Relaxed structures from a DFT study of Sc on Hf's site next to W on Hf's site in HfZrO4 (Pc)

They can include metastable forms and reference structures, such as a clean host or a free molecule. Learned potentials proposed many of the starting structures, and made any amorphous part.

A periodic cell (Hf22O96ScWZr24, charge -1, net moment 2 μB), relaxed in DD-r2SCAN (20.5% exact exchange):
144
Lattice="-5.2573 -10.0683 5.0593 -5.2122 5.0342 -10.1186 5.2723 -5.0342 -10.1186" pbc="T T T"
Zr -0.113 -1.2 -17.675
O -1.387 -4.907 -16.431
O -1.356 0.209 -16.428
O -0.692 -2.169 -15.905
Sc 0.225 -3.849 -15.155
Hf -2.386 -1.182 -15.179
W -2.37 -6.177 -15.143
O -3.802 -5.26 -13.93
O -1.22 -4.847 -13.923
O -3.791 -0.187 -13.919
O -1.163 0.187 -13.916
O -1.891 -7.203 -13.453
O -4.516 -2.889 -13.368
O -1.904 -2.151 -13.351
O -4.526 -7.921 -13.334
O 0.733 -2.872 -13.308
Zr -0.119 -6.182 -12.676
Zr -2.741 -3.868 -12.665
Zr -2.74 -8.889 -12.644
Zr -5.364 -6.214 -12.639
Zr 2.483 -3.856 -12.648
Zr -0.118 -1.192 -12.642
Zr -2.742 1.172 -12.649
O -3.991 -10.241 -11.373
O -1.375 -9.887 -11.373
O -3.986 -5.214 -11.379
O 1.247 -5.226 -11.369
O -1.363 -4.842 -11.38
O 3.873 -4.844 -11.372
O -3.989 -0.188 -11.382
O -1.37 0.191 -11.371
O -0.7 -7.224 -10.863
O -3.306 -7.875 -10.833
O -5.925 -7.204 -10.812
O -3.302 -2.855 -10.822
O 1.945 -2.865 -10.797
O -5.923 -2.18 -10.84
O -0.679 -2.172 -10.807
O -3.31 2.185 -10.84
Hf -2.427 -11.253 -10.116
Hf -5.041 -8.895 -10.117
Hf 0.198 -8.892 -10.116
Hf -2.413 -6.198 -10.118
Hf 2.828 -6.202 -10.112
Hf -5.037 -3.855 -10.108
Hf 0.203 -3.862 -10.113
Hf -2.422 -1.169 -10.112
Hf -5.039 1.168 -10.12
O -3.8 -10.253 -8.857
O -1.175 -9.881 -8.852
O -3.796 -5.22 -8.856
O 1.44 -5.222 -8.854
O -1.177 -4.852 -8.857
O -3.807 -0.182 -8.868
O -6.42 0.192 -8.852
O -1.179 0.181 -8.853
O -6.414 -4.851 -8.849
O 4.063 -4.854 -8.849
O -1.905 -12.23 -8.299
O -4.525 -7.907 -8.304
O 0.708 -7.91 -8.305
O -7.15 -7.199 -8.302
O -1.905 -7.2 -8.315
O 3.326 -7.203 -8.309
O -4.53 -2.872 -8.297
O 0.707 -2.877 -8.294
O -7.142 -2.177 -8.345
O -1.913 -2.161 -8.299
O -4.527 2.171 -8.33
Zr -0.127 -11.247 -7.578
Zr -2.753 -8.893 -7.586
Zr 2.497 -8.907 -7.565
Zr -5.379 -6.215 -7.58
Zr -0.131 -6.218 -7.578
Zr -2.762 -3.851 -7.577
Zr 2.486 -3.857 -7.583
Zr -7.99 -3.824 -7.55
Zr -5.385 -1.166 -7.557
Zr -0.139 -1.178 -7.578
Zr -2.779 1.175 -7.561
O -3.998 -10.26 -6.313
O 1.253 -10.272 -6.306
O -1.375 -9.879 -6.314
O -9.25 -5.204 -6.301
O -4.009 -5.223 -6.312
O 1.239 -5.219 -6.315
O -6.63 -4.861 -6.307
O -1.386 -4.851 -6.315
O -3.978 -0.215 -6.327
O -1.369 0.196 -6.31
O -0.704 -12.243 -5.756
O -3.322 -7.89 -5.768
O 1.908 -7.888 -5.766
O -5.941 -7.221 -5.764
O -0.704 -7.22 -5.766
O -3.33 -2.861 -5.755
O 1.92 -2.846 -5.762
O -5.978 -2.203 -5.783
O -0.711 -2.181 -5.768
O -3.316 2.2 -5.793
O -8.57 -2.819 -5.745
Hf -2.433 -11.24 -5.053
Hf -5.059 -8.905 -5.054
Hf 0.193 -8.913 -5.061
Hf -2.437 -6.205 -5.056
Hf -5.067 -3.862 -5.05
Hf 0.186 -3.858 -5.057
Hf -2.455 -1.152 -5.061
Hf 0.194 -13.918 -5.041
Hf -7.68 -6.212 -5.045
O -3.818 -10.258 -3.792
O -1.201 -9.879 -3.794
O -9.045 -5.214 -3.788
O -3.816 -5.221 -3.794
O -6.433 -4.854 -3.79
O -1.196 -4.848 -3.8
O -3.822 -0.203 -3.782
O -1.199 0.188 -3.798
O 0.697 -2.866 -3.25
O -1.926 -12.226 -3.237
O -4.541 -7.909 -3.249
O -7.158 -7.204 -3.246
O -1.923 -7.195 -3.247
O -4.554 -2.871 -3.244
O -1.924 -2.16 -3.243
Zr -2.77 -8.89 -2.523
Zr -5.393 -6.219 -2.519
Zr -0.147 -6.216 -2.533
Zr -2.775 -3.846 -2.525
Zr -0.152 -1.169 -2.519
O -4.023 -5.215 -1.254
O -1.396 -4.846 -1.26
O -4.015 -10.256 -1.248
O -1.397 -9.876 -1.25
O -3.338 -7.881 -0.718
O -5.945 -7.21 -0.697
O -3.338 -2.852 -0.705
O -0.717 -2.181 -0.714
Hf -2.448 -11.231 0.015
Hf -5.066 -8.898 0.01
Hf -2.446 -6.203 0.001
O -3.824 -10.242 1.277
O -3.826 -5.221 1.265
O -4.558 -7.903 1.818

A periodic cell (Hf22O96ScWZr24, charge +1), relaxed in r2SCAN:
144
Lattice="-5.2808 -10.1022 5.078 -5.2348 5.0511 -10.1561 5.2962 -5.0511 -10.1561" pbc="T T T"
Zr -0.087 -1.137 -17.825
O -1.319 0.092 -16.493
O -1.32 -4.818 -16.444
O -0.574 -2.41 -15.882
Hf -2.416 -6.23 -15.239
W 0.233 -3.882 -15.231
Sc -2.481 -1.165 -15.165
O -3.741 -5.208 -13.96
O -1.028 -4.81 -14.041
O -3.833 -0.181 -13.942
O -1.17 0.202 -13.943
O 0.681 -2.934 -13.563
O -4.517 -7.925 -13.425
O -1.892 -7.175 -13.414
O -4.547 -2.875 -13.402
O -1.895 -2.162 -13.354
Zr -2.739 -8.9 -12.689
Zr -0.089 -6.25 -12.676
Zr -5.389 -6.238 -12.689
Zr 2.547 -3.877 -12.695
Zr -2.763 -3.822 -12.655
Zr -0.151 -1.168 -12.689
Zr -2.757 1.172 -12.692
O -3.99 -10.353 -11.407
O -1.367 -9.912 -11.413
O -4.022 -5.249 -11.404
O 1.268 -5.234 -11.423
O -1.375 -4.873 -11.447
O 3.889 -4.863 -11.414
O -4.009 -0.192 -11.373
O -1.372 0.182 -11.403
O -3.323 -7.936 -10.87
O -5.967 -7.277 -10.881
O -0.687 -7.247 -10.879
O 1.918 -2.831 -10.94
O -5.967 -2.196 -10.855
O -0.695 -2.198 -10.863
O -3.331 -2.864 -10.845
O -3.319 2.19 -10.849
Hf -5.081 -8.965 -10.157
Hf 0.208 -8.929 -10.151
Hf -2.433 -6.234 -10.163
Hf 2.84 -6.229 -10.153
Hf -5.076 -3.888 -10.154
Hf 0.214 -3.872 -10.15
Hf -2.418 -11.262 -10.142
Hf -2.427 -1.174 -10.139
Hf -5.057 1.179 -10.125
O -3.83 -10.316 -8.883
O -1.193 -9.927 -8.899
O -3.814 -5.249 -8.89
O 1.47 -5.237 -8.892
O -6.447 -4.866 -8.883
O -1.178 -4.868 -8.905
O 4.094 -4.85 -8.903
O -6.442 0.183 -8.867
O -1.181 0.197 -8.877
O -3.799 -0.199 -8.824
O 0.733 -2.879 -8.354
O -1.932 -12.272 -8.335
O -4.556 -7.942 -8.348
O 0.718 -7.925 -8.348
O -7.188 -7.216 -8.324
O -1.919 -7.227 -8.347
O 3.377 -7.214 -8.324
O -4.561 -2.889 -8.344
O -7.191 -2.157 -8.321
O -1.909 -2.177 -8.34
O -4.532 2.176 -8.31
Zr -0.13 -11.278 -7.608
Zr -2.776 -8.917 -7.611
Zr 2.484 -8.887 -7.592
Zr -5.396 -6.247 -7.612
Zr -0.131 -6.224 -7.606
Zr -8.031 -3.877 -7.617
Zr -2.769 -3.877 -7.628
Zr 2.516 -3.894 -7.574
Zr -5.421 -1.209 -7.617
Zr -0.128 -1.196 -7.613
Zr -2.747 1.199 -7.61
O 1.205 -5.204 -6.35
O -4.032 -10.284 -6.332
O 1.258 -10.306 -6.331
O -1.386 -9.91 -6.337
O -9.283 -5.23 -6.33
O -4.028 -5.226 -6.335
O -6.657 -4.859 -6.333
O -1.413 -4.86 -6.334
O -4.148 -0.08 -6.262
O -1.438 0.156 -6.327
O -0.71 -12.295 -5.797
O -3.344 -7.903 -5.796
O 1.939 -7.914 -5.804
O -5.969 -7.236 -5.772
O -0.703 -7.236 -5.78
O -8.598 -2.853 -5.786
O 1.936 -2.868 -5.776
O -3.366 -2.809 -5.827
O -5.981 -2.188 -5.796
O -0.694 -2.201 -5.779
O -3.368 2.105 -5.667
Hf 0.192 -13.96 -5.084
Hf -2.444 -11.272 -5.077
Hf -5.073 -8.928 -5.072
Hf 0.216 -8.91 -5.071
Hf -7.707 -6.224 -5.083
Hf -2.446 -6.228 -5.076
Hf -5.081 -3.879 -5.088
Hf 0.191 -3.897 -5.07
Hf -2.408 -1.212 -5.045
O -3.821 -10.284 -3.807
O -1.178 -9.921 -3.81
O -9.099 -5.233 -3.808
O -3.839 -5.237 -3.814
O -1.216 -4.853 -3.803
O -6.467 -4.848 -3.81
O -3.816 -0.163 -3.839
O -1.176 0.182 -3.8
O -1.933 -12.289 -3.272
O -4.57 -7.931 -3.254
O -1.94 -7.213 -3.253
O -4.553 -2.875 -3.278
O 0.701 -2.878 -3.251
O -7.212 -7.207 -3.246
O -1.932 -2.164 -3.246
Zr -2.78 -8.915 -2.528
Zr -5.414 -6.228 -2.54
Zr -0.154 -6.221 -2.525
Zr -2.781 -3.884 -2.532
Zr -0.128 -1.189 -2.522
O -4.056 -10.288 -1.251
O -1.418 -9.928 -1.252
O -4.04 -5.242 -1.256
O -1.407 -4.854 -1.241
O -3.364 -7.905 -0.699
O -6.031 -7.273 -0.731
O -3.355 -2.854 -0.717
O -0.706 -2.186 -0.685
Hf -2.461 -11.288 0.01
Hf -5.092 -8.928 0.006
Hf -2.462 -6.219 0.01
O -3.839 -10.292 1.271
O -3.85 -5.23 1.272
O -4.586 -7.932 1.818

A periodic cell (Hf22O96ScWZr24, net moment 1 μB), relaxed in r2SCAN:
144
Lattice="-5.2808 -10.1022 5.078 -5.2348 5.0511 -10.1561 5.2962 -5.0511 -10.1561" pbc="T T T"
Zr -0.111 -1.21 -17.746
O -1.477 -5.014 -16.488
O -1.363 0.199 -16.487
O -0.708 -2.211 -15.987
W -2.384 -6.226 -15.226
Sc 0.253 -3.841 -15.191
Hf -2.397 -1.187 -15.239
O -3.761 -5.311 -13.988
O -1.214 -4.868 -13.998
O -3.803 -0.198 -13.968
O -1.164 0.188 -13.971
O -1.951 -7.17 -13.541
O -4.546 -7.951 -13.398
O -4.534 -2.917 -13.416
O 0.742 -2.877 -13.358
O -1.905 -2.161 -13.411
Zr -2.76 -8.926 -12.688
Zr -5.384 -6.247 -12.679
Zr -0.102 -6.19 -12.727
Zr -2.739 -3.875 -12.713
Zr 2.506 -3.864 -12.69
Zr -0.114 -1.185 -12.688
Zr -2.754 1.177 -12.7
O -4.01 -10.271 -11.42
O -1.388 -9.919 -11.41
O -4.005 -5.229 -11.426
O 1.25 -5.241 -11.408
O -1.367 -4.858 -11.427
O 3.887 -4.861 -11.407
O -4.007 -0.183 -11.417
O -1.376 0.2 -11.41
O -3.329 -7.892 -10.888
O -0.713 -7.259 -10.928
O -5.955 -7.237 -10.854
O -3.317 -2.858 -10.862
O -5.948 -2.188 -10.869
O -0.684 -2.18 -10.851
O -3.331 2.212 -10.887
O 1.956 -2.869 -10.834
Hf -2.431 -11.286 -10.153
Hf -5.063 -8.927 -10.155
Hf 0.193 -8.922 -10.161
Hf -2.422 -6.218 -10.164
Hf 2.836 -6.223 -10.156
Hf -5.056 -3.871 -10.157
Hf 0.207 -3.868 -10.152
Hf -2.427 -1.17 -10.153
Hf -5.059 1.176 -10.16
O -3.809 -10.287 -8.892
O -1.171 -9.913 -8.884
O -3.811 -5.238 -8.894
O 1.45 -5.243 -8.886
O -6.446 -4.862 -8.884
O -1.179 -4.864 -8.894
O 4.089 -4.868 -8.886
O -3.818 -0.188 -8.895
O -6.435 0.203 -8.862
O -1.177 0.186 -8.884
O -1.912 -7.225 -8.359
O 3.337 -7.223 -8.35
O -7.171 -2.18 -8.355
O -4.544 2.179 -8.368
O -1.907 -12.27 -8.335
O -4.545 -7.933 -8.34
O 0.708 -7.939 -8.337
O -7.182 -7.218 -8.334
O -4.563 -2.889 -8.321
O 0.706 -2.887 -8.327
O -1.928 -2.167 -8.333
Zr -0.127 -11.293 -7.61
Zr -2.759 -8.922 -7.615
Zr 2.492 -8.914 -7.607
Zr -5.396 -6.239 -7.613
Zr -0.134 -6.232 -7.611
Zr -8.013 -3.866 -7.627
Zr -2.771 -3.866 -7.611
Zr 2.494 -3.872 -7.61
Zr -5.382 -1.172 -7.6
Zr -0.141 -1.183 -7.607
Zr -2.787 1.186 -7.592
O -4.015 -10.292 -6.331
O 1.262 -10.332 -6.293
O -1.377 -9.915 -6.332
O -9.288 -5.178 -6.326
O -4.023 -5.243 -6.332
O 1.24 -5.242 -6.333
O -6.656 -4.85 -6.326
O -1.397 -4.869 -6.334
O -4.024 -0.196 -6.341
O -1.389 0.195 -6.328
O -0.705 -12.299 -5.782
O -3.334 -7.912 -5.79
O 1.916 -7.921 -5.791
O -0.706 -7.252 -5.788
O -5.963 -7.234 -5.781
O -3.366 -2.852 -5.785
O 1.924 -2.859 -5.783
O -8.585 -2.745 -5.78
O -0.722 -2.197 -5.789
O -3.328 2.22 -5.816
O -6.022 -2.174 -5.734
Hf 0.171 -13.975 -5.056
Hf -2.44 -11.277 -5.07
Hf -5.076 -8.93 -5.073
Hf 0.192 -8.938 -5.079
Hf -7.708 -6.227 -5.07
Hf -2.444 -6.23 -5.073
Hf -5.075 -3.888 -5.066
Hf 0.184 -3.875 -5.075
Hf -2.464 -1.157 -5.079
O -3.821 -10.289 -3.806
O -1.178 -9.925 -3.804
O -9.08 -5.229 -3.809
O -3.833 -5.233 -3.809
O -1.197 -4.866 -3.806
O -6.465 -4.848 -3.798
O -3.823 -0.199 -3.79
O -1.193 0.189 -3.808
O -4.56 -7.932 -3.259
O -7.193 -7.219 -3.266
O -1.928 -7.223 -3.26
O -4.592 -2.878 -3.255
O 0.696 -2.879 -3.265
O -1.938 -2.167 -3.256
O -1.936 -12.272 -3.25
Zr -2.778 -8.921 -2.529
Zr -5.418 -6.239 -2.529
Zr -0.143 -6.241 -2.539
Zr -2.785 -3.859 -2.527
Zr -0.15 -1.177 -2.529
O -4.041 -10.29 -1.251
O -1.406 -9.913 -1.25
O -4.046 -5.234 -1.249
O -1.407 -4.863 -1.25
O -3.347 -7.908 -0.708
O -5.971 -7.238 -0.703
O -3.358 -2.858 -0.704
O -0.721 -2.188 -0.717
Hf -2.461 -11.278 0.005
Hf -5.092 -8.928 0.005
Hf -2.456 -6.226 0.011
O -3.838 -10.291 1.275
O -3.839 -5.239 1.282
O -4.571 -7.936 1.823

A periodic cell (Hf22O96ScWZr24, charge -1, net moment 2 μB), relaxed in r2SCAN:
144
Lattice="-5.2808 -10.1022 5.078 -5.2348 5.0511 -10.1561 5.2962 -5.0511 -10.1561" pbc="T T T"
Zr -0.111 -1.204 -17.743
O -1.394 -4.922 -16.487
O -1.365 0.211 -16.485
O -0.694 -2.179 -15.962
W -2.378 -6.198 -15.202
Sc 0.229 -3.863 -15.215
Hf -2.395 -1.187 -15.237
O -3.815 -5.284 -13.981
O -1.222 -4.86 -13.973
O -3.802 -0.191 -13.97
O -1.163 0.19 -13.967
O -1.902 -7.226 -13.509
O -4.55 -7.95 -13.383
O -4.539 -2.901 -13.42
O 0.733 -2.885 -13.357
O -1.915 -2.157 -13.402
Zr -2.751 -8.919 -12.693
Zr -5.387 -6.235 -12.688
Zr -0.117 -6.203 -12.726
Zr -2.752 -3.882 -12.715
Zr 2.496 -3.87 -12.697
Zr -0.117 -1.196 -12.692
Zr -2.753 1.176 -12.698
O -4.012 -10.276 -11.411
O -1.385 -9.92 -11.412
O -4.007 -5.232 -11.417
O 1.249 -5.244 -11.409
O -1.371 -4.857 -11.418
O 3.887 -4.86 -11.411
O -4.009 -0.189 -11.421
O -1.379 0.192 -11.409
O -3.321 -7.899 -10.871
O -0.704 -7.252 -10.903
O -3.316 -2.861 -10.861
O -5.949 -2.19 -10.878
O -3.325 2.196 -10.878
O -5.952 -7.231 -10.849
O 1.953 -2.871 -10.835
O -0.682 -2.182 -10.845
Hf -2.436 -11.291 -10.156
Hf -5.062 -8.925 -10.156
Hf 0.2 -8.922 -10.157
Hf -2.422 -6.219 -10.158
Hf 2.842 -6.223 -10.153
Hf 0.206 -3.875 -10.154
Hf -2.431 -1.174 -10.152
Hf -5.06 1.172 -10.16
Hf -5.058 -3.868 -10.148
O -3.812 -10.29 -8.889
O -1.175 -9.911 -8.885
O -3.808 -5.24 -8.889
O 1.452 -5.243 -8.887
O -6.437 -4.865 -8.881
O -1.177 -4.866 -8.89
O 4.086 -4.868 -8.881
O -3.819 -0.185 -8.9
O -6.444 0.196 -8.884
O -1.179 0.184 -8.885
O -7.177 -2.183 -8.378
O -4.551 2.175 -8.361
O -1.918 -12.269 -8.331
O -4.549 -7.936 -8.335
O 0.708 -7.938 -8.337
O -7.185 -7.221 -8.333
O -1.917 -7.222 -8.347
O 3.337 -7.225 -8.341
O -4.553 -2.883 -8.329
O 0.706 -2.889 -8.325
O -1.925 -2.166 -8.33
Zr -0.126 -11.285 -7.61
Zr -2.764 -8.923 -7.617
Zr 2.509 -8.936 -7.596
Zr -5.401 -6.236 -7.611
Zr -0.13 -6.238 -7.609
Zr -2.773 -3.864 -7.608
Zr 2.498 -3.871 -7.614
Zr -8.024 -3.836 -7.58
Zr -5.406 -1.17 -7.588
Zr -0.138 -1.182 -7.608
Zr -2.789 1.179 -7.592
O -4.018 -10.295 -6.333
O 1.256 -10.308 -6.325
O -1.384 -9.912 -6.334
O -9.294 -5.22 -6.319
O -4.029 -5.241 -6.333
O 1.242 -5.237 -6.335
O -6.662 -4.877 -6.327
O -1.395 -4.867 -6.335
O -3.998 -0.216 -6.347
O -1.378 0.198 -6.331
O -0.707 -12.287 -5.775
O -3.336 -7.914 -5.787
O 1.916 -7.913 -5.786
O -5.967 -7.248 -5.783
O -0.707 -7.247 -5.786
O -3.344 -2.867 -5.775
O 1.928 -2.853 -5.781
O -8.606 -2.824 -5.76
O -6.003 -2.212 -5.803
O -0.714 -2.191 -5.788
O -3.33 2.21 -5.814
Hf 0.195 -13.965 -5.06
Hf -2.442 -11.278 -5.075
Hf -5.08 -8.935 -5.076
Hf 0.195 -8.943 -5.083
Hf -7.712 -6.233 -5.066
Hf -2.446 -6.226 -5.077
Hf -5.087 -3.875 -5.072
Hf 0.189 -3.871 -5.078
Hf -2.464 -1.156 -5.083
O -3.829 -10.295 -3.806
O -1.201 -9.91 -3.807
O -9.08 -5.235 -3.8
O -3.828 -5.242 -3.808
O -6.456 -4.868 -3.803
O -1.196 -4.861 -3.813
O -3.834 -0.207 -3.796
O -1.199 0.191 -3.812
O -1.938 -12.266 -3.25
O -4.565 -7.938 -3.262
O -7.194 -7.226 -3.259
O -1.935 -7.217 -3.26
O -4.577 -2.883 -3.258
O 0.696 -2.877 -3.263
O -1.936 -2.165 -3.255
Zr -2.781 -8.92 -2.535
Zr -5.416 -6.24 -2.531
Zr -0.146 -6.237 -2.546
Zr -2.786 -3.858 -2.537
Zr -0.151 -1.172 -2.53
O -1.407 -9.909 -1.251
O -4.045 -5.233 -1.255
O -1.405 -4.862 -1.261
O -4.036 -10.291 -1.249
O -3.353 -7.904 -0.719
O -5.972 -7.237 -0.698
O -3.353 -2.859 -0.706
O -0.72 -2.191 -0.714
Hf -2.458 -11.269 0.013
Hf -5.087 -8.928 0.008
Hf -2.456 -6.224 -0.002
O -3.836 -10.278 1.283
O -3.839 -5.241 1.269
O -4.582 -7.931 1.824
